- IrLa<sub>6</sub>NPt<sub>2</sub> (P2<sub>1</sub>/c): r2SCAN principal EFG component V<sub>zz</sub> at the N site -1.10 ×10²¹ V/m², N-site field-gradient asymmetry parameter 0.89, unsigned quadrupole coupling constant (QCC) of N 0.544 MHz, highest NQR transition frequency for N 0.529 MHz
- P<sub>2</sub>Pd<sub>2</sub>Sr (P4/mmm): r2SCAN imaginary part of the interband dielectric function at 3 eV 6.6, imaginary part of the interband dielectric function at 5 eV 6.9